Pt2SSe5Ta (P3m1, no. 156) by rVV10 => density of states within about 0.2 eV of the Fermi level 0.303 states/eV per atom